Computed values

Formula & Space group & Functional & Result \\
\hline
AgBSe2 & C2/m & r2SCAN & average distance from Ag to its 4 nearest neighbors 2.672 angstrom \\
Fr₂CuAgO₄ & Amm2, no. 38 & r2SCAN & average distance from Ag to its 4 nearest neighbors 1.994 angstrom \\
AgAuGe₂Se₂S₄ & Cm, no. 8 & rVV10 & average distance from Ag to its 4 nearest neighbors 2.619 angstrom; average distance from Au to its 4 nearest neighbors 2.533 angstrom \\
Sr₂CuAgAl₄Si₂ & C2, no. 5 & r2SCAN & average distance from Ag to its 4 nearest neighbors 2.670 angstrom; average distance from Cu to its 4 nearest neighbors 2.530 angstrom \\